Simulation summary

Compound & Symmetry & Case & Method & Remark & Surface energy [J/m²] \\
\hline
Nb2VAu & P4/mmm & (110) surface, 9.1 Å film & r2SCAN & - & 1.94 \\
NbMo4 & I4/m & (101) surface, 8.6 Å film & HISS & doubtful: it includes the strain energy of another functional's geometry & 3.59 \\
(100) ordered Hg$_{0.2}$Zn$_{0.8}$Te surface & Imm2, No. 44 & 8.7 Å thin film & r2SCAN & - & 0.27 \\
(100) Ca$_{2}$MgSbBi surface & Cmc2$_{1}$, No. 36 & 9.4 Å thin film & r2SCAN & - & 0.82 \\
(110) In$_{2}$TaTi$_{3}$ surface & P4/mmm, No. 123 & 4.6 Å thin film & PET-OMat-S (machine-learned potential) & - & 1.45 \\
(100) AuScBa surface & P4/nmm, No. 129 & 12.0 Å thin film & BEEF-vdW & doubtful: it includes the strain energy of another functional's geometry & 0.71 \\
Zr3NO & R-3 & (0001) surface, 10.4 Å film & MACE-MPA-0 (machine-learned potential) & - & 1.43 \\
FeCoPdNi & P4mm & (110) surface, 7.2 Å film & vdW-DF-C09 & doubtful: it includes the strain energy of another functional's geometry & 2.58 \\
(110) GaAu$_{2}$Zr surface & Fm$\bar{3}$m, No. 225 & 4.6 Å thin film & r2SCAN+SOC & - & 1.09 \\
(11$\bar{2}$0) Al$_{3}$NiCoRh surface & P3m1, No. 156 & 6.1 Å thin film & optB88-vdW & doubtful: it includes the strain energy of another functional's geometry & 1.83 \\
(001) monoclinic NaSbS$_{2}$ surface & C2/c, No. 15 & 14.2 Å thin film & r2SCAN+rVV10+SOC & doubtful: it includes the strain energy of another functional's geometry & 0.33 \\
(001) Ga$_{2}$IrO$_{6}$ surface & Pnnm, No. 58 & 12.5 Å thin film & r2SCAN & - & 1.66 \\
Pd5Sn & C2/m & (100) surface, 12.4 Å film & PET-OMat-S (machine-learned potential) & - & 1.39 \\
PbCd4Te5 & Imm2 & (100) surface, 9.2 Å film & MS2 & doubtful: it includes the strain energy of another functional's geometry & 0.23 \\
(110) NbTa$_{2}$TiC$_{4}$ surface & P4/mmm, No. 123 & 11.0 Å thin film & HSE06 & doubtful: it includes the strain energy of another functional's geometry & 1.75 \\
LaPdZnGa2 & I-4m2 & (100) surface, 8.7 Å film & SevenNet-0 (machine-learned potential) & - & 0.84 \\
Ni2AgIn2 & P-3m1 & (11-20) surface, 8.6 Å film & r2SCAN & - & 1.09 \\
YGaGe & P3m1 & (11-20) surface, 6.2 Å film & SevenNet-l3i5 (machine-learned potential) & - & 0.73 \\
(110) Co$_{5}$Fe surface & P4/mmm, No. 123 & 10.4 Å thin film & r2SCAN & - & 2.49 \\
(10$\bar{1}$0) Ga$_{3}$Pd$_{2}$PtMg$_{3}$ surface & P$\bar{6}$2m, No. 189 & 18.0 Å thin film & TM & doubtful: it includes the strain energy of another functional's geometry & 1.46 \\
(100) AlPdMg$_{4}$ surface & I422, No. 97 & 16.8 Å thin film & MS-B86bl & - & 0.93 \\
(010) Ni$_{6}$Ir$_{2}$Mn surface & P$\bar{1}$, No. 2 & 8.5 Å thin film & r2SCAN & not the ground state & 2.61 \\
(001) FeCa$_{3}$N$_{3}$ surface & Cmcm, No. 63 & 9.9 Å thin film & r2SCAN & doubtful: it includes the strain energy of another functional's geometry & 0.90 \\
(100) Y$_{4}$SiAs$_{2}$Se surface & I$\bar{4}$m2, No. 119 & 11.5 Å thin film & r2SCAN & - & 0.74 \\